[r²SCAN+rVV10] a-SiO2 terminated by OH at an areal density of 4.1 nm⁻², band of the O-H stretch of weakly hydrogen-bonded OH bonded to Si (one mode per cell) at the reacting site after the step O-H* + Si2Cl6 → O-Si(SiCl3)Cl2* + HCl (SiCl3 = trichlorosilyl), cell covering 1.5 square nanometres (remark: one small patch, and a learned potential made the glass; the product may have lower forms): bond length averaged over the stretching bonds = 0.965 Å, longitudinal Cartesian force constant between the bonded atoms = 47.2 eV/Å², d_HB(H···Cl) = 2.38 Å
[r²SCAN+rVV10] (110)-oriented silicon with hydrogen surface termination outside the reaction site, band of the antisymmetric Si-H stretch of SiH3 bonded to Si (one mode per cell) at the reacting site after the step Si2H6(g) → Si2H5* + H* (at two bonded surface atoms (bare Ge and bare Ge)), cell covering 1.3 square nanometres (remark: the product may have lower forms): bond length averaged over the stretching bonds = 1.483 Å, longitudinal Cartesian force constant between the bonded atoms = 16.9 eV/Å²